DFT results

The (100) surface of In3NPAs (Imm2, no. 44) (4.0 Å slab) was studied in PBEsol, where its mean distance to the closest neighbouring atom equals 2.305 Å, its vertical distance between the film's topmost and bottommost nuclei equals 4.470 Å and its minimum distance between any two atoms equals 2.058 Å.

The (11-20) surface of intermetallic AlZr (P-6m2, no. 187) (7.7 Å slab) was studied in PBE, where its mean distance to the closest neighbouring atom equals 2.856 Å, its vertical distance between the film's topmost and bottommost nuclei equals 6.016 Å and its minimum distance between any two atoms equals 2.715 Å.

The (001) surface of Ni (6.9 Å slab) was studied in PBEsol, where its mean distance to the closest neighbouring atom equals 2.407 Å, its vertical distance between the film's topmost and bottommost nuclei equals 5.099 Å and its minimum distance between any two atoms equals 2.407 Å.

Within PBEsol, the (110) surface of MnFe2Ni3 (Pmmm) (6.1 Å film) is found to have a mean distance to the closest neighbouring atom of 2.425 Å, a vertical distance between the film's topmost and bottommost nuclei of 4.433 Å and a minimum distance between any two atoms of 2.383 Å.

The (11-20) surface of PtSeTe (P3m1, no. 156) (3.9 Å slab) was studied in PBEsol, where its mean distance to the closest neighbouring atom equals 2.429 Å, its vertical distance between the film's topmost and bottommost nuclei equals 2.942 Å and its minimum distance between any two atoms equals 2.356 Å.

Within PBE, a (100) slab of intermetallic MoPt (t_film ≈ 9 Å, surface ∥ parent {0001}_hex, Ni replacing the outermost Mo) is found to have a mean distance to the closest neighbouring atom of 2.606 Å, a thickness between the outermost atoms of 6.562 Å and a nearest-neighbour separation between a substitutional atom and the host film of 2.528 Å.

Within PBEsol, the (11-20) surface of intermetallic AuCuSn2 (P-6m2, no. 187) (6.3 Å slab) is found to have a mean distance to the closest neighbouring atom of 2.586 Å, a vertical distance between the film's topmost and bottommost nuclei of 4.369 Å and a minimum distance between any two atoms of 2.351 Å.

Within LDA, the (10-10) surface of wurtzite ZnS (9.7 Å slab) is found to have a mean distance to the closest neighbouring atom of 2.235 Å, a vertical distance between the film's topmost and bottommost nuclei of 7.869 Å and a minimum distance between any two atoms of 2.172 Å.

Within PBEsol, the (100) surface of ordered Ge0.5Si0.5O2 (P-42_1m, no. 113) (8.6 Å slab) is found to have a mean distance to the closest neighbouring atom of 1.770 Å, a vertical distance between the film's topmost and bottommost nuclei of 8.383 Å and a minimum distance between any two atoms of 1.707 Å.

The (10-11) surface of intermetallic LaCu2 (P6/mmm, no. 191) (10.5 Å slab) was studied in PBEsol, where its mean distance to the closest neighbouring atom equals 2.600 Å, its vertical distance between the film's topmost and bottommost nuclei equals 7.973 Å and its minimum distance between any two atoms equals 2.418 Å.

Within PBE, the (010) surface of GeSiN2O (Cc, no. 9) (8.5 Å slab) is found to have a mean distance to the closest neighbouring atom of 1.694 Å, a vertical distance between the film's topmost and bottommost nuclei of 7.191 Å and a minimum distance between any two atoms of 1.623 Å.

Within PBEsol, the (111) surface of CaF2-type CoSi2 (15.4 Å slab) is found to have a mean distance to the closest neighbouring atom of 2.294 Å, a vertical distance between the film's topmost and bottommost nuclei of 13.64 Å and a minimum distance between any two atoms of 2.273 Å.

Within PBE, the (001) surface of rock-salt PbTe (Fm-3m, no. 225) (6.6 Å slab) is found to have a mean distance to the closest neighbouring atom of 3.026 Å, a vertical distance between the film's topmost and bottommost nuclei of 3.353 Å and a minimum distance between any two atoms of 3.026 Å.

The (11-20) surface of HfTaC2 (hafnium tantalum carbide) (R-3m, no. 166) (7.9 Å slab) was studied in LDA, where its mean distance to the closest neighbouring atom equals 2.150 Å, its vertical distance between the film's topmost and bottommost nuclei equals 6.273 Å and its minimum distance between any two atoms equals 2.063 Å.

The (11-20) surface of intermetallic HfGa (P-6m2, no. 187) (9.4 Å slab) was studied in PBE, where its mean distance to the closest neighbouring atom equals 2.840 Å, its vertical distance between the film's topmost and bottommost nuclei equals 7.652 Å and its minimum distance between any two atoms equals 2.792 Å.

The (11-20) surface of O3-NaCoO2 (R-3m) (4.3 Å film) was studied in PBEsol, where its mean distance to the closest neighbouring atom equals 1.962 Å, its vertical distance between the film's topmost and bottommost nuclei equals 3.547 Å and its minimum distance between any two atoms equals 1.797 Å.

A 2D sheet of CuSnO2 (copper tin oxide) (P4mm, no. 99) (4-layer) was studied in rev-vdW-DF2, where its mean distance to the closest neighbouring atom equals 2.024 Å, its thickness between the outermost atoms equals 14.88 Å and its average interlayer spacing equals 4.439 Å.

The (11-20) surface of HfVN2 (hafnium vanadium nitride) (P-6m2, no. 187) (4.5 Å slab) was studied in PBE, where its mean distance to the closest neighbouring atom equals 1.944 Å, its vertical distance between the film's topmost and bottommost nuclei equals 2.993 Å and its minimum distance between any two atoms equals 1.861 Å.

Within PBE, the (100) surface of FeNi6 (C2/m) (12.4 Å film) is found to have a mean distance to the closest neighbouring atom of 2.453 Å, a vertical distance between the film's topmost and bottommost nuclei of 11.56 Å and a minimum distance between any two atoms of 2.381 Å.

Within PBE, the (110) surface of BeZnO2 (beryllium zinc oxide) (I-42d, no. 122) (9.1 Å slab) is found to have a mean distance to the closest neighbouring atom of 1.700 Å, a vertical distance between the film's topmost and bottommost nuclei of 7.944 Å and a minimum distance between any two atoms of 1.540 Å.

Within PBE+D3(BJ), a 2D sheet of alpha-SnO (4-layer) is found to have a mean distance to the closest neighbouring atom of 2.243 Å, a thickness between the outermost atoms of 16.68 Å and an average interlayer spacing of 4.777 Å.

Within PBEsol, the (100) surface of ordered In0.5Ga0.5P (Pmn2_1, no. 31) (4.0 Å slab) is found to have a mean distance to the closest neighbouring atom of 2.338 Å, a vertical distance between the film's topmost and bottommost nuclei of 2.585 Å and a minimum distance between any two atoms of 2.286 Å.

Within PBEsol, the (11-20) surface of TaNbC2 (R-3m) (9.4 Å film) is found to have a mean distance to the closest neighbouring atom of 2.157 Å, a vertical distance between the film's topmost and bottommost nuclei of 7.882 Å and a minimum distance between any two atoms of 2.075 Å.

The (110) surface of ordered Zr0.5Ti0.5Cu (P4/mmm, no. 123) (6.7 Å slab) was studied in PBE, where its mean distance to the closest neighbouring atom equals 2.632 Å, its vertical distance between the film's topmost and bottommost nuclei equals 4.503 Å and its minimum distance between any two atoms equals 2.528 Å.

The (010) surface of CoNiB2 (cobalt nickel boride) (Pmc2_1, no. 26) (11.7 Å slab) was studied in PBE, where its mean distance to the closest neighbouring atom equals 1.917 Å, its vertical distance between the film's topmost and bottommost nuclei equals 10.53 Å and its minimum distance between any two atoms equals 1.662 Å.

A (001) slab of MnO (manganese oxide) (approximately 11 Å thick, with Cu on the outermost Mn sites) was studied in PBE, where its mean distance to the closest neighbouring atom equals 2.029 Å, its thickness between the outermost atoms equals 8.813 Å and its nearest-neighbour separation between a substitutional atom and the host film equals 2.229 Å.

The (111) surface of Ru (Fm-3m) (13.0 Å film) was studied in LDA, where its mean distance to the closest neighbouring atom equals 2.603 Å, its vertical distance between the film's topmost and bottommost nuclei equals 10.68 Å and its minimum distance between any two atoms equals 2.578 Å.

Within PBE+D3(BJ), a 2D sheet of Cd2HgCl6 (cadmium mercury chloride) (C2/m, no. 12) (1-layer) is found to have a mean distance to the closest neighbouring atom of 2.664 Å, a thickness between the outermost atoms of 2.966 Å, an a of 3.867 Å and a b lattice parameter of 20.13 Å.

Within PBEsol, the (010) surface of In2Ga2AlAs5 (indium gallium aluminum arsenide) (Cm, no. 8) (6.2 Å slab) is found to have a mean distance to the closest neighbouring atom of 2.490 Å, a vertical distance between the film's topmost and bottommost nuclei of 4.824 Å and a minimum distance between any two atoms of 2.432 Å.

Within PBE, the (010) surface of SnPb2S2Se (Cm, no. 8) (4.3 Å slab) is found to have a mean distance to the closest neighbouring atom of 2.715 Å, a vertical distance between the film's topmost and bottommost nuclei of 2.174 Å and a minimum distance between any two atoms of 2.641 Å.

The (110) surface of intermetallic MnCoAl2 (P4/mmm, no. 123) (5.9 Å slab) was studied in PBEsol, where its mean distance to the closest neighbouring atom equals 2.438 Å, its vertical distance between the film's topmost and bottommost nuclei equals 4.165 Å and its minimum distance between any two atoms equals 2.382 Å.

The (11-20) surface of intermetallic NiCu (P-6m2, no. 187) (3.7 Å slab) was studied in PBEsol, where its mean distance to the closest neighbouring atom equals 2.356 Å, its vertical distance between the film's topmost and bottommost nuclei equals 2.415 Å and its minimum distance between any two atoms equals 2.235 Å.